MnBSi (P2$_1$/m), (010) face, 5.7 Å thick film | mBEEF (remark: doubtful: it includes the strain energy of another functional's geometry) | γ$_{surf}$: 2.17 J m-2
MnGe$_2$ (I4/mcm), (100) face, 11.7 Å thick film | DFT-r2SCAN | γ$_{surf}$: 1.27 J m-2
Pd$_3$Ta (Pmmn), (100) face, 9.1 Å thick film | EAM (force field) | γ$_{surf}$: 1.41 J m-2
Al$_3$Ir$_2$Ca$_2$ (C2/m), (001) face, 12.8 Å thick film | DFT-r2SCAN | γ$_{surf}$: 1.31 J m-2
PtCoFe (Imm2), (100) face, 5.3 Å thick film | EAM (force field) | γ$_{surf}$: 2.66 J m-2
Mg3LaY2Ir3 (Amm2), (010) surface, 18.8 Å film | DFT (LDA) (remark: doubtful: it includes the strain energy of another functional's geometry) | γ$_{surf}$: 1.40 J m-2
Hg (P63/mmc), (10-10) surface, 11.0 Å film | DFT-PBEsol | γ$_{surf}$: 0.29 J m-2
PdNi2Sn4 (C2/m), (001) surface, 15.2 Å film | r2SCAN+rVV10 | γ$_{surf}$: 1.28 J m-2
Sn$_2$CuPd (P-3m1), (11-20) face, 6.1 Å thick film | MACE-MPA-0 (machine-learned potential) | γ$_{surf}$: 0.77 J m-2
Y5PtSe4 (I4/mmm), (100) surface, 6.0 Å film | DFT-HSE06 (remark: doubtful: it includes the strain energy of another functional's geometry) | γ$_{surf}$: 1.03 J m-2
BaCaZn (P4/nmm), (110) surface, 10.9 Å film | PET-OMAD-S (machine-learned potential) | γ$_{surf}$: 0.36 J m-2
WCr5 (C2/m), (100) surface, 8.6 Å film | AM05 (remark: doubtful: it includes the strain energy of another functional's geometry) | γ$_{surf}$: 3.85 J m-2